Calculated properties

Q: What does ωB97M-V/SMD//B3LYP-D4 with no outer waters give for [TeF<sub>4</sub>(OH)]− in water (distorted tetragonal pyramidal, singlet)?
A: The HOMO energy level (E<sub>HOMO</sub>) is -10.406 eV, the E(LUMO) (may correspond to a diffuse state) is 0.694 eV, the implicit-solvent free energy of solvation is -244.1 kJ mol⁻¹ and the dipole moment about the center of mass is 3.05 D.

Q: What does RPBE give for Sn 3-atom cluster supported on TiN(111) with a complete F layer occupying the next layer of N sites (most favorable adsorption geometry found, cluster unreacted with the surface) (remark: the same calculation in r2SCAN+rVV10 missed its lab check; an idealized termination)?
A: The average energy per atom needed to remove all atoms of the cluster from the surface to vacuum as free atoms is 1.72 eV.

Task: estimate the hybrid DFT (HSE06) result for the vacancy-Ga pair (V<sub>O</sub>–Ga<sub>Ti</sub>) in rutile (titanium dioxide) (charge +2, spin 1/2, about C1 symmetry, nucleus: Ga with 5 O at 1.84 to 2.02 Å, part of the defect, 2.02 Å from the atom with the most spin) (remark: the isotropic part lacks core polarization).
Answer: ⁶⁹Ga isotropic hyperfine coupling -59.6 MHz and dipolar hyperfine coupling T(⁶⁹Ga) (A∥ = A<sub>iso</sub> + 2T) -1.76 MHz

Task: estimate the DFT (r2SCAN) result for a vacant O site with N introduced at the defect near the boundary between Al<sub>2</sub>O<sub>3</sub> and (001)-oriented Ge (depth 0.4 Å into a-Al<sub>2</sub>O<sub>3</sub> above interface 1, the upper Ge(001) face) (remark: one site in one model; shallow levels aren't counted).
Answer: charge state of lowest formation energy with E<sub>F</sub> at the germanium valence band edge 0.00 e and q at E<sub>F</sub> = E<sub>CBM</sub> of Ge -1 e

Q: What does PBE0-D3(BJ)/SMD//B3LYP-D4 with 12 explicit outer waters give for the dissociation of aqueous [Ge(C<sub>2</sub>O<sub>4</sub>)<sub>2</sub>(H<sub>2</sub>O)<sub>2</sub>] into H⁺ and [Ge(C<sub>2</sub>O<sub>4</sub>)<sub>2</sub>(OH)(H<sub>2</sub>O)]⁻ (ligand, in any protonation state: oxalate) (remark: the same calculation in ωB97M-V/SMD missed its lab check; the method's mean absolute error on like measurements is 2.2 log units)?
A: The acid ionization constant (pK_a) at 25 °C is 1.9.

Task: estimate the r²SCAN with HSE06 band edges + a polaron self-interaction correction result for Y on Al's site in rhombohedral LaAlO3 in R-3c.
Answer: zero-phonon line (ZPL) for electron capture at q = +1 4.64 eV, reorganization energy for electron capture by the q = +1 defect 1.20 eV, mean phonon energy of the q → q − 1 electron-capture transition with q = +1 60 meV, lower-bound estimate of the Huang–Rhys parameter S for electron trapping in charge state +1 20.0, classical energy barrier to non-radiative electron capture by the defect in charge state +1 2.46 eV and full width at half maximum of the emission band at 300 K for electron capture at charge +1 0.70 eV

Task: estimate the rev-vdW-DF2 result for SiHI<sub>2</sub> adsorbate on the Si-terminated (011) surface of PtSi (axis setting b < a < c) precovered with 6.3 Cl atoms per nm² (slab cell with a surface area of 1.58 nm²).
Answer: nearest-neighbour Si_ads–Pt_surf distance 2.42 Å, r<sub>max</sub>(I–Si), adsorbate-internal bonds 2.49 Å and Si–H bond length in the adsorbate 1.48 Å

Task: estimate the DFT (r2SCAN) result for 4H-SiC (P63mc) with V on 2.78% of the Si sites (1.3×10²¹ cm⁻³) (periodic array of neutral dopants, site beside 4 C (quasi-cubic), at the undoped r2SCAN lattice, site symmetry m, no spin-orbit coupling) (remark: not checked against measurements; another form is close in energy, and other methods may prefer it).
Answer: band-center energy of the second-lowest V d level in the minority-spin conduction band, referenced to the VBM 4.49 eV, E<sub>min</sub> − E<sub>VBM</sub> of the second-lowest minority-spin V d level in the conduction band 4.20 eV, upper edge of the second-lowest spin-minority V d level lying in the CB, above E<sub>VBM</sub> 4.77 eV, fractional occupancy of the second-lowest V d-derived level in the conduction band, minority spin 0.0 % and V weight of the second-lowest minority-spin V d state in the conduction band 31 %

Q: What does r²SCAN+rVV10 give for the reaction Si-C + H2S → Si-SH + H-C of one molecule with one Si-C bond in amorphous SiC:H with a hydrogen content of 42 at.% (simulation cell Si<sub>40</sub>C<sub>44</sub>H<sub>60</sub>) (site picked for a low product: 1.89 Å bond, attacked Si coordinated by 4 C, leaving C coordinated by 1 H and 3 Si at 84°, 113°, 116° to the bond) (remark: barely checked against measurements; the glass is a bond-switching model; probably about 0.2 eV too low, to judge by coupled cluster on molecules; the highest of 2 saddles)?
A: The TS energy (relative to the isolated molecule and bare glass) is 1.89 eV and the ΔE‡ relative to the molecule's lowest minimum beside the bond is 1.72 eV.

Q: What does PBE0-D3(BJ)//ωB97X-D3(BJ) give for the protonolysis channel of the gas-phase PtF<sub>6</sub> + (CH<sub>3</sub>)<sub>3</sub>CNH<sub>2</sub> reaction leading to Pt((CH<sub>3</sub>)<sub>3</sub>CNH)F<sub>5</sub> + HF (remark: the same calculation in ωB97M-V missed its lab check on transition metals' reaction enthalpies; a species has a lower, rearranged form; strong spin-orbit coupling is left out; a species is a high-lying triplet, not what would really form)?
A: The Δ<sub>r</sub>H(298 K) is -248.8 kJ mol⁻¹.

Q: What does r²SCAN+rVV10 give for a single Os adatom on Ir(100)?
A: The shortest distance to an Ir atom at the transition state of the lowest-barrier hop is 2.32 Å, the h<sub>TS</sub> of the easiest hop (zero at the clean surface's outermost atom) is 1.83 Å, the Bader charge in the transition state (TS) of the easiest hop is 0.18 e and the absolute Hirshfeld spin moment of the adatom at the saddle point of the easiest hop is 1.95 Bohr magnetons.

Q: What does r²SCAN+rVV10 give for a loss peak (mostly the O-H stretch of OH bonded to Al) in the infrared difference spectrum (after less before, reacting groups only, field normal to the surface, 20 cm-1 line width) of the step O-H* + SiMe3(NMe2) → O-SiMe3* + HNMe2 on surface-hydroxylated α-Al<sub>2</sub>O<sub>3</sub>(1-102) with both non-bridging (4.1 nm⁻²) and bridging (4.1 nm⁻²) OH (1.2 nm² per periodic cell) (remark: not checked against measurements; the product may have lower forms)?
A: The decrease in IR intensity per cell (single-line equivalent, matched by peak height) is 16 km/mol.

Task: estimate the r²SCAN+rVV10 result for the (0001) surface of GaN with an F : top-Ga ratio of 3 : 4, loaded with 7.6 HF/nm² (1.05 nm² slab cell) (remark: a rebuilt layer, which a real surface needn't reach; the polar slab has an unscreened field).
Answer: VBM of the upper half of the slab vs. vacuum -7.89 eV and LUMO energy of the top half of the slab with respect to the vacuum level -4.56 eV

Task: estimate the rev-vdW-DF2 result for the reaction N2H4* → NH2NH* + H* on Mo(321) precovered with 2.4 (Cp) per nm² (1.67 nm² cell) (remark: this method missed its lab check on clean surfaces' barriers; the layer has a lower arrangement that the search missed; any barrier to entering the layer is left out).
Answer: transition-state level on the energy profile, with the gas-phase reactant as zero -1.10 eV

Q: What does rev-vdW-DF2//r²SCAN+rVV10 give for the reaction O-H* + O-GaEt2* → (O)2GaEt* + C2H6 (later ligand exchange; following O-H* + GaEt3 → O-GaEt2* + C2H6; the grafted Ga is bonded to one O and one OH of the surface) on hydroxylated bixbyite In<sub>2</sub>O<sub>3</sub>(111) (3.4 bridging OH nm⁻²) (in-plane supercell area 1.78 nm²) (remark: not checked against measurements)?
A: The reaction energy to the separated products is 0.58 eV, the reaction energy to separated products at the most favorable site found is 0.25 eV, the reaction energy to the adsorbed products, before desorption is 0.33 eV and the energy of desorption of the gaseous product is 0.26 eV.

Task: estimate the rev-vdW-DF2 result for the band of the skeletal bend at C bonded to three C and Hf (mixed with the skeletal bend at CH bonded to two C and Hf; 2 modes per cell) at the reacting site after the step O-H* + Hf(MeCp)2Me(OMe) → O-Hf(MeCp)2Me* + MeOH on (101)-oriented alpha-cristobalite SiO<sub>2</sub> with 4.9 Q3 Si-OH surface sites per nm² (1.6 nm² per periodic cell) (remark: not checked against measurements; the product may have lower forms).
Answer: IR band intensity per simulation cell (electric field along the surface normal) 2.4 km/mol

Q: What does HSE06 ΔSCF on r²SCAN+rVV10 geometries give for a surface C atom (bonded to 3 C, and to Al of the adsorbate; 0.1 Å above the adsorbate-free surface's top heavy atom) beside reacted AlMe2Cl (split into CH2AlCl (on C), CH3 (on C) and H (on C)) on bare diamond(100), with symmetric dimers (2×1) (coverage 0.99 per nm²) (remark: its lab check passed, but had no case like this; other products may be lower)?
A: The C 1s binding energy (referenced to the vacuum level of the adsorbate-free surface, calibrated to one measured line) is 289.61 eV and the C 1s relative binding energy (substrate line set to zero) is -1.39 eV.

Q: What does ωB97M-V/SMD//B3LYP-D4 give for the aqueous hydrolysis of the silicon model compound SiF<sub>3</sub>-SiH(SiH<sub>3</sub>)<sub>2</sub> at the Si-Si bond (associative pathway in pure water, 3 extra explicit H2O) (remark: this method missed its lab check; the change with temperature is unreliable)?
A: The Gibbs free energy barrier at 80 °C (largest rise from the reactants or any preceding minimum) is 84.7 kJ mol⁻¹, the log10 of the Eyring rate constant per bond (s⁻¹) in pure water at 80 °C is 0.3, the Gibbs free energy barrier at 160 °C (largest rise from the reactants or any preceding minimum) is 98.0 kJ mol⁻¹ and the log10 of the Eyring rate constant per bond (s⁻¹) in pure water at 160 °C is 1.1.

Q: What does PBE0-D3(BJ)//ωB97X-D3(BJ) give for the ligand redistribution TaCl<sub>5</sub>(g) + GeH<sub>4</sub>(g) → TaHCl<sub>4</sub>(g) + GeH<sub>3</sub>Cl(g) (remark: not checked against measurements)?
A: The activation enthalpy at 298 K relative to the separated reactants on the singlet surface is 82.4 kJ mol⁻¹.

Task: estimate the HISS result for interstitial C near the interface of amorphous HfO2 on amorphous InGaZn4O7 (1.1 Å into the amorphous InGaZn4O7 from interface 2, bonded to 3 O at charge +4, bonded to 1 In + 2 O at charge 0) (remark: one site in one model; one charge is only metastable; the glass itself may hold the carrier; includes a wider rearrangement of the stack; the defect moves or rebonds away from this site; not converged with the cell's size; an unsure charge correction; its depth differs with its charge; the same calculation in HSE06 missed its lab check).
Answer: thermodynamic charge-state transition energy (+4/0) measured from the valence band top of amorphous InGaZn<sub>4</sub>O<sub>7</sub> 3.76 eV

Task: estimate the hybrid DFT (HSE06) result for a (V_O + 2H) defect near the interface of Al<sub>2</sub>O<sub>3</sub> with the GaN(0001) substrate (amorphous Al<sub>2</sub>O<sub>3</sub> on GaN(0001) (Ga face), interface no. 1, 2.7 Å from the interface into the Al<sub>2</sub>O<sub>3</sub>) (remark: one site in one model; the passivant doesn't stay bonded at the defect; the defect moves or rebonds away from this site; this method missed its lab check).
Answer: isotropic 69Ga hyperfine parameter at the most spin-polarized atom in charge state +3 1742.1 MHz

Task: estimate the DD-RSH-CAM result for interstitial Si (Si<sub>i</sub>) in Mg<sub>3</sub>CdTe<sub>4</sub> (magnesium cadmium telluride) in P-43m (atomically ordered alloy) (remark: a lower state may be missing; spin-orbit coupling matters here, and is left out; this method missed its lab check).
Answer: (0/-1) acceptor level above the valence band 2.77 eV, (0/-1) acceptor level below the conduction band 0.58 eV, (-1/-2) double acceptor level above the valence band 3.03 eV and (-1/-2) double acceptor level below the conduction band 0.33 eV

Task: estimate the DFT (PBEsol) result for O diffusion along the coincidence interface of Ir(111) with N-terminated wurtzite AlN(000-1) (matched at 4:3 surface cells, rotated by 30°, AlN strained by 1% and 1%) (remark: the same calculation in r2SCAN missed its lab check; an idealized interface).
Answer: substitutional oxygen energy relative to the most stable oxygen state there 0.98 eV

Q: What does RPBE on rescaled PBEsol geometries give for the solute Si on the (111) surface of Co in Fm-3m (unreconstructed, with the B step (close-packed, with a triangular microfacet), on the vicinal (332) surface with terraces 11.3 Å wide, one Si per 7.3 Å of step, with Si as an adatom on the terrace, in an hcp hollow)?
A: The local magnetic moment on Si is 0.1 Bohr magnetons.

Q: What does PBEsol on HSE06 geometries give for the W-Sn pair (W<sub>Hf</sub>–Sn<sub>Hf</sub>) in monoclinic hafnium oxide in P2<sub>1</sub>/c (charge -2, spin 1, about C1 symmetry, nucleus: Hf with 7 O at 2.06 to 2.26 Å, 3.39 Å from the atom with the most spin) (remark: hardly checked against measurements for such a metal; the isotropic part lacks core polarization)?
A: The isotropic hyperfine coupling constant of ¹⁷⁷Hf is 8.82 MHz and the ¹⁷⁷Hf dipolar HFC A<sub>dip</sub> (A∥ = A<sub>iso</sub> + 2A_dip) is -0.24 MHz.

Task: estimate the LAK on r²SCAN geometries result for orthorhombic MgZnO<sub>2</sub> (Pmc2₁) doped with Al at 3.12% of the Mg sites, i.e. 6.6×10²⁰ Al per cm³ (ordered alloy, neutral dopants in a periodic supercell, undoped r2SCAN lattice parameters, without SOC) (remark: the same calculation in HSE06 missed its lab check).
Answer: band-filling shift of the absorption edge for as many electrons in the rigid bands of the dopant-free host 0.746 eV, rigid-band electron optical effective mass of the undoped host at equal carrier density 0.441 m_e and unscreened Drude plasma frequency of the pure host with equivalent rigid-band electron doping 1.44 eV

Task: estimate the HSE06-D3(BJ)//r²SCAN+rVV10 result for the etch step (*Si)2(*SiH)SiF + HF(g) → (*Si)(*SiH)SiF2 + *SiH (HF breaking the Si-Si back bond; doped with P; P in place of a subsurface Si, two bonds from the site) on Si(100)-(2×1), with one H on each dimer atom (1.18 nm² cell) (remark: a state is metallic, and so sensitive to the k-mesh; its electronic state is in doubt; its k-points omit Γ, so the gap may be too wide).
Answer: calculated thin-slab bandgap (before the etch step, surface states included) 0.00 eV and calculated electronic gap of the thin slab model at the TS geometry, counting surface states 0.00 eV

Q: What does hybrid DFT (HSE06) give for K substituting for Zn in tetragonal zinc orthostannate in #91 (on the 4c site with 4 O neighbours at a mean 1.99 Å) (remark: a lower state may be missing; a charge may not be stable; not checked against measurements)?
A: The full width at half maximum of the emission band at 300 K for electron capture at charge 0 is 0.59 eV.

Task: estimate the r²SCAN+rVV10 on r²SCAN geometries result for the recoil ejection of Si(OH) from the surface of OH/H-terminated Si<sub>0.5</sub>Ge<sub>0.5</sub>(100), OH on dimer Si and H on dimer Ge, on alternate sides of the row (outward-normal kick to the whole Si(OH) group, 2 Si-Si and 1 Si-Ge bonds to the surface, Si 2.18 Å below the highest atom, 1.22 nm² cell, 0 K) (remark: not checked against measurements).
Answer: unrelaxed removal energy of neutral Si(OH) (all atoms fixed) 6.32 eV

Q: What does r²SCAN+rVV10 give for the band of the Hf-N stretch of N bonded to two C and Hf (one mode per cell) at the reacting site after the step Hf(NEtMe)4 → Hf(NEtMe)3* + NEtMe* on clean p(2×2)-reconstructed Ge(100) surface with asymmetric dimers (1.3 nm² per periodic cell) (remark: the product may have lower forms)?
A: The d<sub>avg</sub> of the bonds involved in the stretching mode is 2.019 Å, the bond-parallel Cartesian force constant k<sub>∥</sub> between the two bonded atoms is 16.9 eV/Å² and the participation of the named motion in the band is 34 %.

Task: estimate the DFT (r2SCAN) result for Mn substitution for Al at the coincidence-lattice interface between RhAl(110) and O-terminated α-quartz SiO<sub>2</sub>(0001) (one solute atom per 1.25 nm², with SiO<sub>2</sub> strained 0.9% and -1.1% to fit a 10:6 surface-cell match at 0° rotation) (remark: this method missed its lab check; an idealized interface, with no sites tried inside the SiO2; the partner has distorted; the conductor would break within itself first; the fracture surfaces are metastable; the bare oxygen-rich face may have a lower form).
Answer: Rice-Wang change in cleavage work per impurity atom (negative when embrittling), impurity left on the RhAl side of the cleaved interface -0.87 eV and change in interfacial work of separation ΔW<sub>sep</sub> per area, solute on the RhAl side after fracture -0.11 J m-2

Q: What does transition-state theory with Eckart tunneling on ωB97M-V//ωB97X-D3(BJ) give for the gas-phase silylation Rh(MeCp)(chd) + SiH4 → Rh(SiH3)(chd) + MeCpH (MeCpH: 1-methylcyclopentadiene, chd: 1,3-cyclohexadiene) (remark: not checked against measurements; part of the path wasn't followed, so the barrier may be higher; a far lower saddle may exist; another path may be far faster)?
A: The decadic logarithm of the reaction rate constant in cm³ per molecule per second at 100 °C in the high-pressure limit is -33.3, the decadic logarithm of the reaction rate constant in cm³ per molecule per second at 200 °C in the high-pressure limit is -28.0, the decadic logarithm of the reaction rate constant in cm³ per molecule per second at 300 °C in the high-pressure limit is -25.3 and the decadic logarithm of the reaction rate constant in cm³ per molecule per second at 400 °C in the high-pressure limit is -23.4.